DFT results

non-crystalline In–Ga–Zn oxide with [In]:[Ga]:[Zn] = 1:4:1, In atom (neighbours O at 2.06, 2.11, 2.14, 2.20, 2.28 and 2.62 Å; nearest metal Ga at 3.01 Å), undefected host, quenched structure no. 2 by HSE06 ΔSCF on r2SCAN geometries (remark: not checked against measurements; a learned potential made the glass) -> In 3d chemical shift in binding energy, referenced to the average of all In sites in the defect-free film -0.46 eV
RhCl2 on the (211) surface of rhodium precovered with 3.7 chlorine atoms per nm², 1.07 nm² surface supercell by rev-vdW-DF2 (remark: this method missed its lab check on clean surfaces) -> E<sub>f</sub> [reference phases: Rh(s), HCl(g), H<sub>2</sub>(g)] -1.90 eV, change in E<sub>ads</sub> with respect to the pristine surface (positive = less strongly bound) 0.52 eV
protonolysis reaction Pt(CH<sub>2</sub>CHCH<sub>2</sub>)<sub>2</sub>(g) + CH<sub>3</sub>OH(g) → Pt(CH<sub>2</sub>CHCH<sub>2</sub>)(CH<sub>3</sub>O)(g) + CH<sub>3</sub>CHCH<sub>2</sub>(g) by PBE0-D3(BJ)//ωB97X-D3(BJ) (remark: the same calculation in ωB97M-V missed its lab check on activation energies; the saddle lies below the separated products) -> activation enthalpy at 298 K relative to the separated reactants on the singlet surface 52.3 kJ/mol
F-covered monoclinic HfO<sub>2</sub>(-111), 18.3 F atoms/nm², reaction HfBr3* + F* + HBr(g) → HfBr4* + HF(g) at a top Hf atom (originally bonded to already come out onto the surface, 6.3 Å from its site, and has 6 F), for a reconstructed variant of the surface, lateral cell area 1.31 nm² by r2SCAN+rVV10 (remark: not checked against measurements; a state may be metastable; the surface has many rebuilt forms, and lower ones may exist; the surface is metastable, as it has a lower form) -> energy of reaction for ligand uptake 0.55 eV
heavily doped InP (F-43m) with 1.56% substitution of P by C ([C] = 3.1×10²⁰ cm⁻³), non-SOC calculation, ordered array of charge-neutral dopants, undoped r2SCAN+rVV10 cell parameters by LAK on r2SCAN geometries (remark: the same calculation in HSE06 missed its lab check) -> calculated change in E<sub>g</sub> on adding as many holes to the undoped host in jellium 0.005 eV, optical band gap widening (undoped host, same hole concentration, jellium background) 0.213 eV, optical mass m<sub>opt</sub> with the acceptors replaced by host atoms and jellium at the same hole count 0.539 mₑ, unscreened plasmon energy of the undoped host at matched hole density in a homogeneous neutralizing background 0.886 eV
gas-phase reaction CdMe2 + HF → CdMeF + CH4 by CCSD(T)//PBE0-D3(BJ) (remark: not checked against measurements) -> ΔH<sub>rxn</sub> at 298 K -75.8 kJ/mol
bare Ir(111), surface Ir atom (bonded to 9 Ir, and to N of the adsorbate; 0.1 Å above the adsorbate-free surface's top heavy atom) beside intact adsorbed NH3, coverage 0.98 per nm² by RPBE ΔSCF on r2SCAN+rVV10 geometries -> binding energy E<sub>b</sub> of the iridium 4f7/2 level with respect to the Fermi energy after calibration to one experimental line 60.72 eV, E<sub>B</sub>(Ir 4f7/2) − E<sub>B</sub>(substrate Ir 4f7/2) -0.09 eV
PtSi (Pnma), free-standing 1.12 nm thick (100) film, 16 atomic layers, both faces Si-terminated and cut 0.96 Å above the next Pt layer by PBEsol on rescaled r2SCAN geometries (remark: not checked against measurements) -> per-atom excess energy E<sub>exc</sub> vs. bulk (0 K) 0.289 eV/atom, excess energy normalized by the nominal surface area at 0 K 1.74 J/m^2
tetragonal SnO<sub>2</sub> (P42/mnm) doped with 8.6×10²⁰ cm⁻³ F (1.56% of the O sites), periodic neutral impurities, r2SCAN lattice of the undoped host, spin-orbit coupling neglected by r2SCAN (remark: the same calculation in HSE06 missed its lab check) -> calculated change in the gap between the host-like VBM and CBM on doping -0.051 eV
ligand-exchange pathway from BBr<sub>3</sub> + Si<sub>2</sub>H<sub>6</sub> to BHBr<sub>2</sub> + SiH<sub>3</sub>SiH<sub>2</sub>Br in the gas phase by PBE0-D3(BJ)//ωB97X-D3(BJ) (remark: not checked against measurements) -> Δ<sub>r</sub>H(298 K) -21.2 kJ/mol
clean Ru(0001), reaction HfCp(OMe)3 → C8H13HfO3* + H* (by C-H scission; HfCp(OMe)3 = (cyclopentadienyl)trimethoxohafnium) at a full inhibitor layer of bis(dimethylamino)dimethylsilane (bound by SiMe2(NMe2)2 → SiC6H17N2* + ½ H2; 1.9 per nm²), A = 1.57 nm² per cell by r2SCAN+rVV10 (remark: an unconfirmed saddle) -> transition-state C–H distance (reacting atoms) 1.53 Å, transition-state H–Ru distance (reacting atoms) 2.13 Å, transition-state C–Ru distance (reacting atoms) 2.35 Å
non-crystalline In–Ga–Zn oxide with [In]:[Ga]:[Zn] = 4:2:3, O atom (bonded to 3 In and 1 Ga at 1.90 to 2.29 Å), undefected host, quenched structure no. 6 by r2SCAN (remark: such values missed their lab check; a learned potential made the glass) -> C_Q (e²qQ/h) of ¹⁷O 3.74 MHz, electric-field-gradient (EFG) asymmetry η 0.20